First-principles data

| compound | system | theory | remark | result |
|---|---|---|---|---|
| polar Pca2₁ phase of HfO₂ with 9.38 cat.% Y and 9.38 cat.% V | zero stress, single Hf₂₆Y₃V₃O₆₄ SQS, homogeneous polarization switching via Pbcm, O ions crossing the cation planes | DFT-LDA | not checked against measurements | ferroelectric switching barrier 108.2 meV per formula unit; end-point energy difference of the switching path (final minus initial) at fixed dopant arrangement 9.9 meV per formula unit; switched charge density along c divided by two (P_s) 76.8 μC/cm² |
| oxygen-deficient ferroelectric o-phase ZrO₂ (Pca2_1), uncompensated, O-site vacancy fraction 3.12% | (111) film at 0% biaxial strain, Zr32O62 cell, lowest unconstrained path found for polarization reversal in 32 formula units | HSE06 on r2SCAN+rVV10 geometries | not checked against measurements; a path that begins at a vacancy wasn't tried | ferroelectric switching barrier 40.8 meV per formula unit |
| polar Pca2₁ phase of HfO₂ with 12.5 cat.% Y and 6.25 cat.% W | zero external stress, single Hf₂₆Y₄W₂O₆₄ SQS cell, concerted ferroelectric switching via tetragonal geometry | DFT-LDA | not checked against measurements; probably an upper bound | ferroelectric switching barrier 42.0 meV per formula unit |
| vacancy-compensated Gd-doped Pca2₁ HfO₂, Gd on 6.25% of cation sites and vacancies on 1.56% of O sites | (111) film with ε_xx = ε_yy = -3% in the film plane, one Hf₃₀Gd₂O₆₃ SQS supercell, homogeneous reversal, former spacer layers carrying the polarization afterwards and former polar layers acting as spacers | HSE06 on r2SCAN+rVV10 geometries | not checked against measurements | ferroelectric switching barrier 37.5 meV per formula unit |
| ZnO (wurtzite), Ga content 8.33% of cation sites, compensating cation vacancies 4.17% of cation sites | zero stress, one Zn₄₂Ga₄O₄₈ SQS supercell, best unconstrained minimum-energy path found for switching 48 f.u. | DFT-LDA | not checked against measurements | ferroelectric switching barrier 50.2 meV per formula unit |
| polar Pca2₁ phase of HfO₂ with 6.25 cat.% Al and 6.25 cat.% V | zero stress, one Hf₂₈Al₂V₂O₆₄ SQS supercell, best unconstrained minimum-energy path found for switching 32 f.u. | DFT (PBEsol) | not checked against measurements; the path passes a structure below both polar states | ferroelectric switching barrier 13.2 meV per formula unit |
| vacancy-compensated Y-doped Pca2₁ HfO₂, Y on 12.5% of cation sites and vacancies on 3.12% of O sites | (001) film with ε_xx = ε_yy = 0% in the film plane, one Hf₂₈Y₄O₆₂ SQS supercell, homogeneous reversal, former spacer layers carrying the polarization afterwards and former polar layers acting as spacers | HSE06 on r2SCAN+rVV10 geometries | not checked against measurements | ferroelectric switching barrier 47.7 meV per formula unit |
| orthorhombic Pca2_1 ZrO₂:Mg (3.12% of cation sites) with compensating vacancies on 1.56% and additional uncompensated vacancies on 3.12% of the O sites | zero stress, single Zr₃₁MgO₆₁ SQS, homogeneous polarization switching via Pbcm, O ions crossing the cation planes | DFT (PBEsol) | not checked against measurements | ferroelectric switching barrier 120.1 meV per formula unit; end-point energy difference of the switching path (final minus initial) at fixed dopant arrangement 14.1 meV per formula unit; switched charge density along c divided by two (P_s) 65.7 μC/cm² |
| non-centrosymmetric orthorhombic Pca21 HfO₂ co-substituted with N on 1.56% of the anion positions and H on 1.56% of the anion positions | mechanically free Hf₃₂O₆₂NH cell, single-domain switching by way of Pbcm, oxygen traversing the cation layers | DFT (PBEsol) | not checked against measurements | ferroelectric switching barrier 160.0 meV per formula unit; end-point energy difference of the switching path (final minus initial) at fixed dopant arrangement 4.9 meV per formula unit; switched charge density along c divided by two (P_s) 67.2 μC/cm² |
| polar Pca2₁ phase of HfO₂ with 6.25 cat.% Y and 6.25 cat.% Ta | (001) film, equibiaxial strain 0%, one SQS realization (Hf₂₈Y₂Ta₂O₆₄), lowest unconstrained path found for polarization switching in 32 f.u. | DFT (PBEsol) | not checked against measurements | ferroelectric switching barrier 35.8 meV per formula unit |
| wurtzite Al0.75Sc0.25N with Hf on 6.25% of the cation sites and compensating vacancies on 2.08% of the cation sites | (0001) film at -1% biaxial strain, one quasi-random Al32Sc12Hf3N48 cell, lowest unconstrained path found for polarization reversal in 48 formula units | DFT (r2SCAN) | not checked against measurements | ferroelectric switching barrier 63.2 meV per formula unit |
| Zn-Sn co-doped wurtzite GaN with 25% Zn and 25% Sn on the cation sites | zero stress, one Ga₂₄Zn₁₂Sn₁₂N₄₈ SQS supercell, best unconstrained minimum-energy path found for switching 48 f.u. | DFT (PBEsol) | not checked against measurements | ferroelectric switching barrier 98.6 meV per formula unit |